LDA predicts that the lead germanide Pb₃Ge₅ (space group P3m1) (constrained to the Sn₃Ge₅ lattice) has an electronic DOS in a window of about ±0.2 eV centered on the Fermi energy of 0.263 states/eV per atom.